Calculated properties

According to r2SCAN, Fr2LiF3 [C2/m] has an energy separation between the two highest valence bands of 0.00 eV.
According to r²SCAN+rVV10, C<sub>11</sub>H<sub>10</sub>F<sub>2</sub>O<sub>2</sub> [P-1] has an energy separation between the two highest valence bands of 0.07 eV.
According to r²SCAN+rVV10, MgIn<sub>2</sub>Te<sub>4</sub> [P-42m] has an energy separation between the two highest valence bands of 0.00 eV.
At the r²SCAN+rVV10 level, CsTl<sub>2</sub>VSe<sub>4</sub> [I-42m] shows an energy separation between the two highest valence bands of 0.08 eV.
At the r2SCAN level, Li<sub>2</sub>CaH<sub>4</sub> [I4<sub>1</sub>/amd] shows an energy separation between the two highest valence bands of 0.00 eV.
According to r²SCAN+rVV10, C16H10HgN4O2 [P-1] has an energy separation between the two highest valence bands of 0.05 eV.
At the r²SCAN+rVV10 level, Sb<sub>2</sub>XeF<sub>14</sub> [P-1] shows an energy separation between the two highest valence bands of 0.00 eV.
According to r2SCAN, LiZnAlF<sub>6</sub> [P-31c] has an energy separation between the two highest valence bands of 0.00 eV.